La$_2$PtBiSb in P$\bar{6}$m2
functional: r2SCAN+D4
modulus of elasticity in shear: 30 GPa
Young modulus: 78 GPa

Mg4Ti3VN8 in P63/mmc
functional: DFT (r2SCAN)
modulus of elasticity in shear: 161 GPa
Young modulus: 388 GPa